DFT results

| Formula | Space group | Method | Theoretical band gap [eV] |
|---|---|---|---|
| YReB2 | Pnma | DFT-HSE06 | 0.0 |